First-principles data

When the insertion reaction RuCl₂(CO)₃ + SiCl₂ → Ru(SiCl₃)Cl(CO)₃ in the gas phase is calculated with ωB97X-D3(BJ), the Hirshfeld atomic charge q(Ru) in the product is 0.22 e and the Hirshfeld atomic charge q(Si) in the product is 0.20 e.